Simulation summary

1. bixbyite In$_{2}$O$_{3}$, Hf-Mg pair (HfIn–MgIn), charge +1, spin 1/2, on the In site with 6 O at a mean 2.18 Å and the In site with 6 O at a mean 2.19 Å, about C1 symmetry, nucleus: In with 6 O at 2.12 to 2.29 Å, 2.29 Å from the atom with the most spin: r2SCAN on HSE06 geometries (remark: the isotropic part lacks core polarization) A$_{iso}$(¹¹⁵In) -49.8 MHz, ¹¹⁵In dipolar hyperfine coupling T (A∥ = A$_{iso}$ + 2T) -2.21 MHz